Calculated properties

Bi<sub>3</sub>Ga<sub>5</sub>O<sub>12</sub> in #230, Li at an interstitial site by the study of a defect (r2SCAN, against HSE06's band edges) -> energy of formation of the defect with the Fermi energy at the gap centre, in the growth limit that favours it 1.88 eV, ΔE<sub>f</sub> of the interstitial (E<sub>F</sub> at mid-gap, μ of the pure element) -0.67 eV
CsAgCO<sub>3</sub> in #73 by DFT-r2SCAN -> density 4.73 g/cm³, decomposition energy (negative if stable) -28 meV per atom, cohesive energy 4.68 eV/atom
La<sub>2</sub>MgSb<sub>4</sub> in #115 by r2SCAN+rVV10 -> atomic volume 30.6 Å3/atom
Y<sub>2</sub>Se<sub>3</sub> (010) in #70 by DFT-r2SCAN -> ionization energy 5.45 eV
Sr2GdCu3O7 in Pmmm by r2SCAN+U -> magnetic moment per atom 0.00 μ_B/atom
Cu3Au-type MnPt<sub>3</sub> (111) by RPBE -> E<sub>ad</sub> of H using RPBE -0.38 eV, *CH<sub>3</sub> adsorption energy ΔE from RPBE 0.74 eV, difference in adsorption energy (H minus CH<sub>3</sub>) calculated with the RPBE functional -1.12 eV
InAlSb2 in P-4m2 by HSE06+D3 -> atomic volume 30.6 Å3/atom
Tl2PbSiTe4 in I-42m by DFT-HSE06 -> computed VBM–CBM gap 1.05 eV